First-principles data

Crystal & Method & Shortest tungsten-tungsten distance [angstrom] \\
\hline
the Σ79 (11 1 6)[11-2] symmetric tilt grain boundary in bcc W & DFT (r2SCAN) & 2.43 \\